{"formula": "silicon dangling bond with three oxygen back bonds near the interface between SiO2 and Si(001) (model 2)", "case": "2.6 Å into the amorphous SiO2 from interface 1, total charge 0, reaction: Si• + HF → Si-F + H", "xc": "RPBE", "remark": "one path at one site in one model; the released atom ends up bonded, not free; not checked against measurements", "relative energy of the transition state (zero: separated neutral dangling bond and HF gas molecule) [eV]": 0.83, "ΔE(∞), reactants and products each at infinite separation [eV]": -0.62}
{"formula": "near-interface Ge dangling bond with three Ge back-bonds at GeO2/Ge(001)", "case": "1.5 Å into the Ge from interface 2, total charge 0, reaction: Ge• + HF → Ge-F + H", "xc": "RPBE", "remark": "one path at one site in one model; the released atom ends up bonded, not free; more than one step, with one saddle converged; not checked against measurements", "relative energy of the transition state (zero: separated neutral dangling bond and HF gas molecule) [eV]": 1.84}